We ran r²SCAN+rVV10 on RuPt (space group Pmma) (on the lattice of FePt) and found that its electronic DOS in a window of about ±0.4 eV centered on the Fermi energy is 1.331 states/eV per atom.
We ran LDA on KTlAu2Te2 (space group C2/m) and found that its electronic DOS in a window of about ±0.4 eV centered on the Fermi energy is 0.072 states/eV per atom.
When Nb2V3Zn (space group Amm2) is calculated with OFR2, the electronic DOS in a window of about ±0.4 eV centered on the Fermi energy is 1.138 states/eV per atom.
When FeAl2 (space group Fmmm) is calculated with GGA-PBEsol, the electronic DOS in a window of about ±0.4 eV centered on the Fermi energy is 0.575 states/eV per atom, the highest zone-center phonon frequency of the computed cell is 422.3 cm^-1 and the largest on-site spin moment is 0.942 μB.
When V2HfWS8 (space group Pmm2) is calculated with rVV10, the electronic DOS in a window of about ±0.4 eV centered on the Fermi energy is 0.475 states/eV per atom, the spin polarisation near the Fermi level is 20.47 %, the modulus of rigidity (Hill average) is 24.48 GPa, the Young's modulus (Voigt–Reuss–Hill average) is 63.17 GPa, the largest on-site spin moment is 0.856 μB and the VRH Poisson's ratio is 0.290.
We ran GGA-PBEsol on V2Ni5Pd (space group I4/mmm) and found that its electronic DOS in a window of about ±0.4 eV centered on the Fermi energy is 1.129 states/eV per atom, its spin polarisation near the Fermi level is 57.66 %, its modulus of rigidity (Hill average) is 101.0 GPa, its Young's modulus (Voigt–Reuss–Hill average) is 263.9 GPa, its highest zone-center phonon frequency of the computed cell is 293.7 cm^-1 and its largest on-site spin moment is 0.928 μB.
We ran r²SCAN on SrPd2As2 (space group Fmmm) and found that its electronic DOS in a window of about ±0.4 eV centered on the Fermi energy is 0.411 states/eV per atom, its modulus of rigidity (Hill average) is 37.36 GPa, its Young's modulus (Voigt–Reuss–Hill average) is 98.40 GPa, its VRH Poisson's ratio is 0.317, its polycrystalline longitudinal sound velocity is 4.308 km s⁻¹ and its polycrystalline transverse sound velocity is 2.231 km s⁻¹.
We ran rVV10 on Ti3Sn2S5Se5 (space group P3m1) and found that its electronic DOS in a window of about ±0.4 eV centered on the Fermi energy is 0.338 states/eV per atom.
We ran mBEEF on Pt3Al (space group R-3m) and found that its electronic DOS in a window of about ±0.4 eV centered on the Fermi energy is 0.509 states/eV per atom.
We ran WC on Ti6IrSb (space group Pm-3) and found that its electronic DOS in a window of about ±0.4 eV centered on the Fermi energy is 1.284 states/eV per atom.
When SrRh2Sb2 (space group P3221) is calculated with HLE17, the electronic DOS in a window of about ±0.4 eV centered on the Fermi energy is 0.445 states/eV per atom.
When Si4As7N (space group R3) is calculated with GGA-PBEsol, the electronic DOS in a window of about ±0.4 eV centered on the Fermi energy is 0.206 states/eV per atom and the mixing energy relative to SiN2 and SiAs2 in the Pa-3 structure is 155.2 meV atom⁻¹.
When Ti2Co (space group I4/mcm) is calculated with vdW-DF3-opt2, the electronic DOS in a window of about ±0.4 eV centered on the Fermi energy is 1.349 states/eV per atom.
When Zr3CuAu2Ga3Sn3 (space group P-1) (-2% (010) biaxial strain) is calculated with HISS, the electronic DOS in a window of about ±0.4 eV centered on the Fermi energy is 0.300 states/eV per atom, the total energy per atom referenced to zero strain is 8.525 meV atom⁻¹ and the ⟨σ∥⟩ (tension positive) is -3.512 GPa.
When Ba2LaLuPd4P4 (space group C2/m) is calculated with r²SCAN+SOC, the electronic DOS in a window of about ±0.4 eV centered on the Fermi energy is 0.274 states/eV per atom.
We ran PBEsol+SOC on Ti (space group Fm-3m) and found that its electronic DOS in a window of about ±0.4 eV centered on the Fermi energy is 1.605 states/eV per atom.